Calculated properties

Task: estimate the DFT (r2SCAN) result for a Zn atom (neighbours O at 1.89, 1.90, 1.98 and 2.25 Å; nearest metal Ga at 2.70 Å; 4.62 Å from the defect) at an O vacancy (charge +1; the missing O was bonded to 1 In, 1 Ga and 1 Zn; nearest metals Ga at 1.5 Å, Zn at 2.0 Å, In at 2.4 Å, Zn at 3.0 Å and In at 3.6 Å) in low-density a-InGaZnO₄ (ρ = 5.24 g/cm³) (remark: not checked against measurements; a learned potential made the glass; the isotropic part lacks core polarization; this form is never the stable one in HSE06).
Answer: zinc-67 isotropic hyperfine constant 23.5 MHz, smallest-magnitude principal component of the zinc-67 hyperfine interaction 22.3 MHz, ⁶⁷Zn hyperfine coupling A_yy (intermediate-magnitude principal value) 22.9 MHz and principal ⁶⁷Zn hyperfine coupling constant of largest magnitude 25.5 MHz